When interstitial N in 3C-SiC [F-43m] (3C polytype, charge +2, spin 1/2, about C2v symmetry, nucleus: C with 1 N at 1.26 Å and 2 Si at 1.89 Å, 1.26 Å from the atom with the most spin) is calculated with r²SCAN on HSE06 geometries (remark: in a test radical the isotropic part was over 25% off the all-electron value), the isotropic ¹³C hyperfine coupling a is -18.1 MHz and the axial ¹³C hyperfine coupling b (A∥ = a + 2b) is 20.6 MHz.
When As on C's site next to a vacancy of C in C [Fd-3m] (charge 0, spin 1/2, about C2h symmetry, nucleus: C with 4 C at 1.52 to 1.56 Å, 1.52 Å from the atom with the most spin, mean of 4 alike) is calculated with DD-PBE0 on HSE06 geometries, the isotropic ¹³C hyperfine coupling a is -5.44 MHz, the axial ¹³C hyperfine coupling b (A∥ = a + 2b) is 1.89 MHz and the net spin on the atom (in its Voronoi cell) is 0.008 electrons.